Simulation summary

Crystal & Theory & Remark & Result \\
\hline
single adsorbed nickel atom on a pseudomorphic nickel double layer supported on Cu(100) & r2SCAN+rVV10 & not checked against measurements; the added element's arrangement is assumed & minimum activation energy for surface diffusion by hopping 0.814 eV; activation barrier for atomic exchange between the adatom and the surface layer 0.871 eV \\
lone Ru adatom on W(110) with Ru substituting for one in four surface-layer atoms & r2SCAN+rVV10 & not checked against measurements; the added element's arrangement is assumed & minimum activation energy for surface diffusion by hopping 1.006 eV \\
single adatom of Co on Ru(0001) with one quarter of its top-layer sites taken by Al & RPBE & not checked against measurements; the added element's arrangement is assumed & minimum activation energy for surface diffusion by hopping 0.502 eV \\
single molybdenum adatom on molybdenum (110) with tantalum on a quarter of the top-layer lattice sites & r2SCAN+rVV10 & not checked against measurements; the added element's arrangement is assumed & minimum activation energy for surface diffusion by hopping 1.115 eV \\